First-principles data

compound	space group	system	method	remark	result
vanadium molybdenum nitride VMo3N4	No. 187	+3.6% shear strain between [0001] and [1-100]	hybrid DFT (HSE06)	-	DOS within ~0.2 eV of EF 0.287 states/eV per atom
ordered In0.375Ga0.625Se0.625S0.375	No. 156	at 1 GPa	rVV10	-	softest optical mode frequency at q = 0 (negative if unstable) 15.61 cm-1
YbPdAg4	F-43m	-	DFT (PBEsol)	doubtful	DOS within ~0.2 eV of EF 1.594 states/eV per atom
Ta-Zn compound TaZn3	No. 123	-	HSEsol+SOC	-	calculated band gap 0.00 eV